compound; space group; functional; result
BiGa2O5; P21/c; r2SCAN+rVV10; "D_calc 8.05 g/cm^3; energy above the convex hull of competing phases 44 meV per atom; cohesive energy Ec 4.60 eV atom⁻¹"
Os2SnB; Pmmn; DFT (r2SCAN); enthalpy of formation 0.09 eV atom⁻¹